Calculated properties

Within PBEsol, trigonal TiMoN2 (P-3m1, trigonal) is found to have a compression modulus of 335 GPa.